{"formula": "Ta at the (11-23)[1-100] symmetric tilt grain boundary in hcp Ru", "case": "substituting on the most compressed Ru site, one solute atom per 0.83 nm²", "xc": "r²SCAN", "remark": "this method missed its lab check", "E_seg vs. substitutional solute in bulk Ru (E_seg < 0: segregation favored) [eV]": -0.03}
{"formula": "silicon at the coincidence-lattice interface between Ru(0001) and the O-terminated (0001) face of α-quartz SiO₂", "case": "most stable interstitial site, one solute atom per 0.82 nm², matched at 13:4 surface cells, rotated by 13.9°, SiO2 strained by -0.9% and -0.9%", "xc": "r²SCAN", "remark": "not checked against measurements; an idealized interface, with no sites tried inside the SiO2; an atom of the other material was displaced", "E_seg vs. substitutional solute in bulk Ru (E_seg < 0: segregation favored) [eV]": -2.63}
{"formula": "W at the coincidence interface of Ru(0001) with β-Si₃N₄(0001)", "case": "one solute atom per 1.58 nm², matched at 25:3 surface cells, rotated by 30°, Si3N4 strained by 2.6% and 2.6%", "xc": "RPBE", "remark": "not checked against measurements; an idealized interface, with no sites tried inside the Si3N4", "solute binding energy at the most stable site relative to a substitutional site in bulk Ru, negative if bound [eV]": -0.47}
{"formula": "W at the coincidence-site-lattice interface Ru(0001)/bcc Ta(110)", "case": "substituting on the most compressed Ru site, one solute atom per 0.76 nm², matched at 6:5 surface cells, rotated by 19.5°, Ta strained by 0.2% and -1.8%", "xc": "r²SCAN", "remark": "not checked against measurements; an idealized interface, with no sites tried inside the Ta", "E_seg vs. substitutional solute in bulk Ru (E_seg < 0: segregation favored) [eV]": 0.03}
{"formula": "interfacial Al in the Ru(0001)/N-TiN(111) coincidence interface (N-terminated TiN)", "case": "substituting for Ru 0.8 Å from the interface plane, one solute atom per 1.01 nm², matched at 16:13 surface cells, rotated by 13.9°, TiN strained by 0.3% and 0.3%", "xc": "r²SCAN", "remark": "not checked against measurements; an idealized interface, with no sites tried inside the TiN", "E_seg vs. substitutional solute in bulk Ru (E_seg < 0: segregation favored) [eV]": -0.86}